Computed values

cobalt diselenide (space group P-3m1, no. 164), 2D sheet, 2 layers thick / LDA / near-Fermi-level density of states (DOS, window half-width ≈ 0.2 eV): 0.704 states/eV per atom